Calculated properties

We ran HISS on the (110) surface of SrCaMgAsSb (Cmc21) (8.7 Å film) and found that its VBM depth below vacuum is 3.46 eV.

When a (0 1 0) slab of AlIn<sub>3</sub>N<sub>3</sub>P (#8) (10.7 Å film) is calculated with HLE16, the VBM depth below vacuum is 5.46 eV.

When a sheet of ZrSn2PtSe8 (C2) (2 layers) is calculated with rVV10, the VBM depth below vacuum is 5.98 eV.

When a (1 0 0) slab of TiCdNa<sub>2</sub>O<sub>4</sub> (#82) (10.2 Å film) is calculated with DFT-PBEsol, the VBM depth below vacuum is 6.01 eV.

When a (10-11) slab of NaMnCl<sub>3</sub> (sodium manganese trichloride) (#148) (5.4 Å film) is calculated with DFT-r2SCAN, the VBM depth below vacuum is 5.77 eV.

When an isolated sheet of HgCa<sub>2</sub>Br<sub>6</sub> (#12) (2 layers) is calculated with HSE12s+SOC, the VBM depth below vacuum is 7.94 eV.

When the (010) surface of lithium azide (LiN3) (C2/m) (6.6 Å film) is calculated with DFT-HSE06, the VBM depth below vacuum is 6.80 eV.

When a slab cut parallel to the (010) plane of Zn<sub>3</sub>Sr<sub>2</sub>O<sub>5</sub> (about 8 Å thick (on the ordered crystal's own axes), with Hg for the outermost Zn) is calculated with DFT (LDA), the VBM depth below vacuum is 4.87 eV.